Calculated properties

DFT (r2SCAN) predicts that the theta-tantalum mononitride (11-20) surface (film thickness 5.9 Å) (remark: doubtful: it includes the strain energy of another functional's geometry) has a surface energy σ of 3.38 J m-2.